| crystal | space group | theory | total DOS at the Fermi energy calculated with SOC [per eV per atom] |
|---|---|---|---|
| Ca6RuSb2 | No. 189 | r2SCAN+rVV10 | 0.31 |
| Hg3PaS2Cl6 | No. 12 | r2SCAN+rVV10 | 0.27 |
| Ba3IrZn2 | No. 62 | r²SCAN | 0.76 |
| Hf3AuC | No. 221 | r²SCAN | 0.34 |